At the DFT (r2SCAN) level, N at the Mo/β-Si3N4 coincidence phase boundary, (110) plane of Mo against (0001) plane of β-Si3N4 (one solute atom per 1.05 nm², matched at 15:2 surface cells, rotated by 19.5°, Si3N4 strained by 3.6% and 1.5%) (remark: not checked against measurements; an idealized interface, with no sites tried inside the Si3N4; the fracture surfaces are metastable; may not be fully relaxed; the parted face has a broken bond, near which the guest sits; includes a transfer of charge that parted faces wouldn't have) shows a free-surface segregation energy from an interstitial site in bulk Mo (negative if bound) (solute on the Si3N4 fracture surface) of -0.90 eV.